Computed values

## tetragonal B1 C1 Ni4 (I422, no. 97)
LDA (VWN) results
density of states within about 0.2 eV of the Fermi level: 0.540 states/eV per atom

## hexagonal Mo1 N2 Ta1 (P-6m2, no. 187)
RPBE results
density of states within about 0.2 eV of the Fermi level: 0.593 states/eV per atom
mean Fermi velocity: 3.198 10⁵ m/s

## RuCo2Si6 (Immm)
DFT-r2SCAN results
density of states within about 0.2 eV of the Fermi level: 0.415 states/eV per atom

## Ta2MoC3 (I4/mmm), -2% uniaxial strain along [100]
DFT-PBE results
density of states within about 0.2 eV of the Fermi level: 0.378 states/eV per atom
energy relative to the unstrained cell: 6.722 meV/atom
uniaxial stress, positive in tension: -9.928 GPa

## hexagonal Mo1 N2 Zr1 (P-6m2, no. 187)
DFT-PBE results
density of states within about 0.2 eV of the Fermi level: 0.507 states/eV per atom
mean Fermi velocity: 2.678 10⁵ m/s

## orthorhombic Cu1 I1 P1 Zn1 (Pmm2, no. 25), at 1 GPa
DFT-PBEsol results
density of states within about 0.2 eV of the Fermi level: 0.361 states/eV per atom
mean Fermi velocity: 4.742 10⁵ m/s

## hexagonal Co1 N4 Sc2 Si1 (P-6m2, no. 187)
DFT-PBEsol results
remark: doubtful
density of states within about 0.2 eV of the Fermi level: 0.751 states/eV per atom
spin polarisation near the Fermi level: -12.90 %

## VNbCN (P3m1)
DFT-PBEsol results
density of states within about 0.2 eV of the Fermi level: 0.505 states/eV per atom
mean Fermi velocity: 3.611 10⁵ m/s